First-principles data

Compound	Symmetry	Case	Theory	Remark	DOS within ~0.2 eV of EF [states/eV per atom]
Mg3Ru	#139	(100) surface plane, film thickness 10.2 Å	HSE06	doubtful: the cell's symmetry or starting geometry may have kept it from a lower structure	0.525
GeIn2Pd5	#55	(100) surface plane, film thickness 5.6 Å	r2SCAN+SOC	-	0.411